Formula; Space group; Case; Method; Remark; Hole eff. mass (directional harmonic avg.) [m0]
N; C2/m; at 2 GPa; GLLB-SC; doubtful: the differences between the cells may be largely numerical noise or rounding; 4.887
CI2Se4; Pna21; at 4 GPa; vdW-DF3-opt1; -; 1.552
C₆H₃Cl₂NO₂; P2₁/m; -; r2SCAN+D4; doubtful; 4.596
BaPbZr₂O₆; Amm2; -; r2SCAN; -; 0.853